DFT results

| Crystal | Symmetry | Functional | K0 [GPa] |
|---|---|---|---|
| V4InSnC2 | P-6m2 | DFT-r2SCAN | 147 |
| Pd6ZnAl | Cmmm | DFT-r2SCAN | 169 |
| VSb(PO4)2 | P21/m | r2SCAN+U | 55 |
| LaFe2SnO6 | P1 | r2SCAN+U | 145 |
| YRh5 | P6/mmm | DFT-r2SCAN | 198 |
| Nb2MnFe3 | R-3m | DFT-r2SCAN | 161 |
| Zr2Au3 | P4/nmm | DFT-r2SCAN | 151 |
| Sc11Ru4 | Fm-3m | DFT-r2SCAN | 97 |
| TaPt6Sn | P4/mmm | DFT-r2SCAN | 237 |
| Ca3Cu2Al7 | R-3m | DFT-r2SCAN | 72 |
| DyPd2Si2 | I4/mmm | DFT-r2SCAN | 144 |
| Rh4In3Sn | I4/mmm | DFT-r2SCAN | 170 |